[PBEsol] BaMg₂PbSb (space group #25) (remark: doubtful: the cell and its end members may not have kept one structure): BaMg₂Pb₂–BaMg₂Sb₂ mixing energy (P4/nmm endmembers as reference) = -13.06 meV/atom